1T-palladium diselenide by PBEsol => near-Fermi-level density of states (DOS, window half-width ≈ 0.4 eV) 0.396 states/eV per atom, highest phonon frequency at q = 0 for the cell used in the calculation 227.6 1/cm
ordered In0.2Al0.8P0.6As0.4 (space group No. 119) by r2SCAN+D3(BJ) => volume per atom 22.1 Å^3/atom